Simulation summary

Calculations on a metal with a share of the trapped electrons at an O vacancy holding one H (charge -1; with two electrons trapped on metals) in amorphous In-Ga-Zn oxide (In:Ga:Zn = 4:1:1) with r2SCAN (remark: such values missed their lab check, which had only other elements; a learned potential made the glass; most sites may ionize in a larger cell; some sites aren't minima in HSE06; some sites include a lasting rearrangement of the glass; most sites are probably less stable than at charge +1) yield a mean absolute nuclear quadrupole coupling constant C_Q of indium-115 across the 3 sites with 5 bonded oxygen neighbours of 191 MHz.